{"formula": "CH2N(ads) → HCN(ads) + H(ads) on Si-terminated RhSi(011) (MnP type, axes b < a < c)", "xc": "rev-vdW-DF2", "transition-state C–H bond length for the bond being broken [Å]": 1.46, "rigid-slab imaginary frequency at the first-order saddle point, given as a positive number [cm⁻¹]": 692, "net Bader charge of the adsorbate at the transition state [e]": -0.77, "zero-point vibrational energy correction to the forward reaction barrier [eV]": -0.16}
{"formula": "bond-breaking step that turns adsorbed CH3CH(CH3)NCHCHNC(CH2)CH3 into adsorbed CH3CH(CH3)NCHCHNC(CH)CH3 plus hydrogen adatom on Al/Co-terminated CoAl(110)", "xc": "rev-vdW-DF2", "remark": "the program warned about an electronic state", "transition-state C–H bond length for the bond being broken [Å]": 1.67, "rigid-slab imaginary frequency at the first-order saddle point, given as a positive number [cm⁻¹]": 716, "net Bader charge of the adsorbate at the transition state [e]": -1.95, "zero-point vibrational energy correction to the forward reaction barrier [eV]": -0.12}
{"formula": "the reaction cyclo[CH2CH2CH2CH2CH2]* → cyclo[CH2CH2CH2CH2CH]* + H* on Ru(10-11)", "xc": "rev-vdW-DF2", "transition-state C–H bond length for the bond being broken [Å]": 1.57, "rigid-slab imaginary frequency at the first-order saddle point, given as a positive number [cm⁻¹]": 779, "net Bader charge of the adsorbate at the transition state [e]": -0.12, "zero-point vibrational energy correction to the forward reaction barrier [eV]": -0.14}
{"formula": "the reaction Mo(C6H6)* → Mo(cyclo[CCHCHCHCHCH])* + H* on Mo/N-terminated β-Mo2N(001)", "xc": "rev-vdW-DF2", "transition-state C–H bond length for the bond being broken [Å]": 1.63, "rigid-slab imaginary frequency at the first-order saddle point, given as a positive number [cm⁻¹]": 1028, "net Bader charge of the adsorbate at the transition state [e]": -0.29, "zero-point vibrational energy correction to the forward reaction barrier [eV]": -0.15}
{"formula": "elementary step CCHCH2CHC* + O* → CCHCHCHC* + OH* on Ir(111)", "xc": "rev-vdW-DF2", "remark": "a much lower path may exist", "transition-state C–H bond length for the bond being broken [Å]": 1.27, "d_TS(H-O), forming bond [Å]": 1.35, "rigid-slab imaginary frequency at the first-order saddle point, given as a positive number [cm⁻¹]": 1008, "net Bader charge of the adsorbate at the transition state [e]": -1.10, "zero-point vibrational energy correction to the forward reaction barrier [eV]": -0.14}
{"formula": "breakup of surface-bound CH3CH2CHC into an adsorbed CH3CHCHC fragment and one hydrogen adatom on the scandium/silicon-terminated (010) face of ScSi (c the shortest axis, b the longest)", "xc": "rev-vdW-DF2", "remark": "the program warned about an electronic state", "transition-state C–H bond length for the bond being broken [Å]": 1.80, "rigid-slab imaginary frequency at the first-order saddle point, given as a positive number [cm⁻¹]": 790, "net Bader charge of the adsorbate at the transition state [e]": -2.23, "zero-point vibrational energy correction to the forward reaction barrier [eV]": -0.15}
{"formula": "cyclo[CCCHCH(O)CHCH]* → cyclo[CCCCHCH(O)CH]* + H* on Mo(110)", "xc": "rev-vdW-DF2", "transition-state C–H bond length for the bond being broken [Å]": 1.46, "rigid-slab imaginary frequency at the first-order saddle point, given as a positive number [cm⁻¹]": 1034, "net Bader charge of the adsorbate at the transition state [e]": -2.52, "zero-point vibrational energy correction to the forward reaction barrier [eV]": -0.21}
{"formula": "reaction Rh(hfac)(CO)2* → Rh(CF3C(O)CC(CF3)O)(CO)2* + H* on Rh(111)", "case": "hfac: hexafluoroacetylacetonate", "xc": "rev-vdW-DF2", "transition-state C–H bond length for the bond being broken [Å]": 1.58, "rigid-slab imaginary frequency at the first-order saddle point, given as a positive number [cm⁻¹]": 881, "net Bader charge of the adsorbate at the transition state [e]": -0.91, "zero-point vibrational energy correction to the forward reaction barrier [eV]": -0.17}
{"formula": "decomposition of adsorbed CH3CHCHC to adsorbed CH3CCHC and adsorbed H on silicon-terminated HfSi(210) (indexed with b < c < a)", "xc": "rev-vdW-DF2", "transition-state C–H bond length for the bond being broken [Å]": 1.67, "rigid-slab imaginary frequency at the first-order saddle point, given as a positive number [cm⁻¹]": 892, "net Bader charge of the adsorbate at the transition state [e]": -2.08, "zero-point vibrational energy correction to the forward reaction barrier [eV]": -0.17}
{"formula": "the reaction CH3C* → CH2C* + H* on Si-terminated Mo5Si3(110)", "xc": "rev-vdW-DF2", "transition-state C–H bond length for the bond being broken [Å]": 1.51, "rigid-slab imaginary frequency at the first-order saddle point, given as a positive number [cm⁻¹]": 786, "net Bader charge of the adsorbate at the transition state [e]": -1.71, "zero-point vibrational energy correction to the forward reaction barrier [eV]": -0.11}
{"formula": "reaction cyclo[C(CH2CH3)CH2CH2CHCH]* → EtCpH* + H* on Si-terminated CoSi2(111)", "case": "EtCpH: 1-ethylcyclopentadiene", "xc": "rev-vdW-DF2", "transition-state C–H bond length for the bond being broken [Å]": 1.72, "rigid-slab imaginary frequency at the first-order saddle point, given as a positive number [cm⁻¹]": 434, "net Bader charge of the adsorbate at the transition state [e]": -0.26, "zero-point vibrational energy correction to the forward reaction barrier [eV]": -0.19}
{"formula": "reaction Ni(iPr-dad)* → Ni(CH3CH(CH2)NCHCHNCH(CH3)CH3)* + H* on Ni-terminated δ-Ni2Si(100) (axes b < a < c)", "case": "iPr-dad: 1,4-diisopropyl-1,4-diazabutadiene", "xc": "rev-vdW-DF2", "transition-state C–H bond length for the bond being broken [Å]": 1.69, "rigid-slab imaginary frequency at the first-order saddle point, given as a positive number [cm⁻¹]": 809, "net Bader charge of the adsorbate at the transition state [e]": -0.83, "zero-point vibrational energy correction to the forward reaction barrier [eV]": -0.17}
{"formula": "elementary step CCHC* + * → CCC* + H* on Al3Ta(110) with Al termination", "xc": "rev-vdW-DF2", "transition-state C–H bond length for the bond being broken [Å]": 1.71, "rigid-slab imaginary frequency at the first-order saddle point, given as a positive number [cm⁻¹]": 1136, "zero-point vibrational energy correction to the forward reaction barrier [eV]": -0.17}
{"formula": "the reaction HCN* → CN* + H* on Ni/Si-terminated NiSi(111)", "xc": "rev-vdW-DF2", "transition-state C–H bond length for the bond being broken [Å]": 1.97, "rigid-slab imaginary frequency at the first-order saddle point, given as a positive number [cm⁻¹]": 322, "net Bader charge of the adsorbate at the transition state [e]": -1.96, "zero-point vibrational energy correction to the forward reaction barrier [eV]": -0.15}
{"formula": "elementary step HCO* + * → CO* + H* on Al3Ti(110) with Al termination", "xc": "rev-vdW-DF2", "transition-state C–H bond length for the bond being broken [Å]": 1.45, "rigid-slab imaginary frequency at the first-order saddle point, given as a positive number [cm⁻¹]": 447, "net Bader charge of the adsorbate at the transition state [e]": -1.55, "zero-point vibrational energy correction to the forward reaction barrier [eV]": -0.14}
{"formula": "decomposition of CH3N* into CH2N* and H* over the Mo/Si-terminated (110) facet of MoSi2 in its tetragonal phase", "xc": "rev-vdW-DF2", "transition-state C–H bond length for the bond being broken [Å]": 1.74, "rigid-slab imaginary frequency at the first-order saddle point, given as a positive number [cm⁻¹]": 725, "net Bader charge of the adsorbate at the transition state [e]": -1.45, "zero-point vibrational energy correction to the forward reaction barrier [eV]": -0.15}
{"formula": "dissociation of adsorbed CH3CCH2 into adsorbed CH3CCH and H on W(110)", "xc": "rev-vdW-DF2", "remark": "the saddle is mainly another motion than the bond's breaking", "transition-state C–H bond length for the bond being broken [Å]": 1.22, "rigid-slab imaginary frequency at the first-order saddle point, given as a positive number [cm⁻¹]": 180, "net Bader charge of the adsorbate at the transition state [e]": -1.08, "zero-point vibrational energy correction to the forward reaction barrier [eV]": -0.03}
{"formula": "bond-breaking step that turns adsorbed CH3NCHC into adsorbed CH2NCHC plus hydrogen adatom on Co/Si-terminated CoSi(100)", "xc": "rev-vdW-DF2", "transition-state C–H bond length for the bond being broken [Å]": 1.65, "rigid-slab imaginary frequency at the first-order saddle point, given as a positive number [cm⁻¹]": 607, "net Bader charge of the adsorbate at the transition state [e]": -1.63, "zero-point vibrational energy correction to the forward reaction barrier [eV]": -0.17}
{"formula": "bond-breaking step that turns adsorbed HCHO into adsorbed HCO plus hydrogen adatom on Al/Ni-terminated NiAl(110)", "xc": "rev-vdW-DF2", "transition-state C–H bond length for the bond being broken [Å]": 1.73, "rigid-slab imaginary frequency at the first-order saddle point, given as a positive number [cm⁻¹]": 667, "net Bader charge of the adsorbate at the transition state [e]": -1.00, "zero-point vibrational energy correction to the forward reaction barrier [eV]": -0.16}
{"formula": "decomposition of CH2CHC* into CHCHC* and H* over Si/Ti-terminated TiSi2(131) in the C54 phase (lattice constants ordered a < b < c)", "xc": "rev-vdW-DF2", "remark": "the barrier may be too low, as DFT didn't follow the whole path", "transition-state C–H bond length for the bond being broken [Å]": 1.45, "rigid-slab imaginary frequency at the first-order saddle point, given as a positive number [cm⁻¹]": 662, "net Bader charge of the adsorbate at the transition state [e]": -2.17, "zero-point vibrational energy correction to the forward reaction barrier [eV]": -0.14}
{"formula": "the reaction Ta(Cp)* → Ta(cyclo[CCHCHCHCH])* + H* on N-terminated ε-TaN(10-11)", "xc": "rev-vdW-DF2", "transition-state C–H bond length for the bond being broken [Å]": 1.51, "rigid-slab imaginary frequency at the first-order saddle point, given as a positive number [cm⁻¹]": 1136, "net Bader charge of the adsorbate at the transition state [e]": 0.42, "zero-point vibrational energy correction to the forward reaction barrier [eV]": -0.13}
{"formula": "surface decomposition of CH3CCHCCH2* to CH2CCHCCH2* + H* on the Al termination of θ-CuAl2(001)", "xc": "rev-vdW-DF2", "transition-state C–H bond length for the bond being broken [Å]": 1.79, "rigid-slab imaginary frequency at the first-order saddle point, given as a positive number [cm⁻¹]": 623, "net Bader charge of the adsorbate at the transition state [e]": -2.94, "zero-point vibrational energy correction to the forward reaction barrier [eV]": -0.16}